DFT results

Within r2SCAN, a-Si$_{0.39}$Y$_{0.3}$Mg$_{0.19}$Ta$_{0.12}$O$_{1.251}$N$_{0.313}$ (remark: a learned potential made the glass) is found to have a formation energy E$_{f}$ of -2.799 eV per atom.
Within r2SCAN, amorphous Al36Y35Sc29 oxide (remark: a learned potential made the glass) is found to have a formation energy E$_{f}$ of -3.522 eV per atom.
Within r2SCAN, amorphous 51.9SiO$_{2}$-24.4Ta$_{2}$O$_{5}$-23.7Y$_{2}$O$_{3}$ (mol%) (remark: a learned potential made the glass) is found to have a formation energy E$_{f}$ of -3.199 eV per atom.
a-Ge$_{22}$Se$_{42.9}$S$_{35.1}$ was studied in r2SCAN+D3 (remark: a learned potential made the glass), where its formation energy E$_{f}$ equals -0.135 eV per atom.
Within r2SCAN, amorphous 57.5MgO-27.6SiO$_{2}$-7.5Al$_{2}$O$_{3}$-7.5Ta$_{2}$O$_{5}$ (mol%) (remark: a learned potential made the glass) is found to have a formation energy E$_{f}$ of -2.957 eV per atom.
Within r2SCAN, a-Sr$_{0.51}$Si$_{0.49}$O$_{0.745}$N$_{0.497}$ (remark: a learned potential made the glass) is found to have a formation energy E$_{f}$ of -2.337 eV per atom.
Within r2SCAN, amorphous 28.6Al$_{2}$O$_{3}$-49.6SiO$_{2}$-21.8Y$_{2}$O$_{3}$ (mol%) (remark: a learned potential made the glass) is found to have a formation energy E$_{f}$ of -3.269 eV per atom.
Within r2SCAN+D3, amorphous Ge28As18Te54 (remark: a learned potential made the glass) is found to have a formation energy E$_{f}$ of 0.0690 eV per atom.
Within r2SCAN, amorphous 38.9Al$_{2}$O$_{3}$-61.1SiO$_{2}$ (mol%) (remark: a learned potential made the glass) is found to have a formation energy E$_{f}$ of -2.999 eV per atom.
a-Mg$_{0.57}$Si$_{0.43}$O$_{0.715}$N$_{0.477}$ was studied in r2SCAN (remark: a learned potential made the glass), where its formation energy E$_{f}$ equals -2.136 eV per atom.
amorphous Al39Si32Y29 oxide was studied in r2SCAN (remark: a learned potential made the glass), where its formation energy E$_{f}$ equals -3.254 eV per atom.
a-Ge$_{28}$As$_{18}$Se$_{54}$ was studied in r2SCAN+D3 (remark: a learned potential made the glass), where its formation energy E$_{f}$ equals -0.118 eV per atom.
Within r2SCAN+D3, a-Ga$_{15}$Te$_{85}$ (remark: a learned potential made the glass) is found to have a formation energy E$_{f}$ of -0.0405 eV per atom.
Within r2SCAN, amorphous 86.4SiO$_{2}$·13.6La$_{2}$O$_{3}$ (remark: a learned potential made the glass) is found to have a formation energy E$_{f}$ of -3.109 eV per atom.
amorphous 61.8SrO-25.8SiO$_{2}$-12.4Al$_{2}$O$_{3}$ (mol%) was studied in r2SCAN (remark: a learned potential made the glass), where its formation energy E$_{f}$ equals -3.168 eV per atom.
a-Si$_{0.8}$Ta$_{0.2}$O$_{1.208}$N$_{0.595}$ was studied in r2SCAN (remark: a learned potential made the glass), where its formation energy E$_{f}$ equals -2.187 eV per atom.
amorphous As19Te81 was studied in r2SCAN+D3 (remark: a learned potential made the glass), where its formation energy E$_{f}$ equals 0.117 eV per atom.
amorphous Si56Y44 oxynitride with 7% N was studied in r2SCAN (remark: a learned potential made the glass), where its formation energy E$_{f}$ equals -3.171 eV per atom.
amorphous 39.9Al$_{2}$O$_{3}$-60.1SiO$_{2}$ (mol%) was studied in r2SCAN (remark: a learned potential made the glass), where its formation energy E$_{f}$ equals -3.00 eV per atom.
Within r2SCAN+D3, a-Ge$_{14}$As$_{18}$Sb$_{6}$Se$_{62}$ (remark: a learned potential made the glass) is found to have a formation energy E$_{f}$ of -0.125 eV per atom.
amorphous 58.2SiO$_{2}$-27.7La$_{2}$O$_{3}$-14.2Al$_{2}$O$_{3}$ (mol%) was studied in r2SCAN (remark: a learned potential made the glass), where its formation energy E$_{f}$ equals -3.317 eV per atom.
amorphous 80.2SiO$_{2}$-19.8Ta$_{2}$O$_{5}$ (mol%) was studied in r2SCAN (remark: a learned potential made the glass), where its formation energy E$_{f}$ equals -2.926 eV per atom.
a-Ge$_{11.5}$As$_{47}$Se$_{41.5}$ was studied in r2SCAN+D3 (remark: a learned potential made the glass), where its formation energy E$_{f}$ equals -0.0229 eV per atom.
Within r2SCAN+D3, a-Ge$_{25}$Si$_{8}$Se$_{67}$ (remark: a learned potential made the glass) is found to have a formation energy E$_{f}$ of -0.238 eV per atom.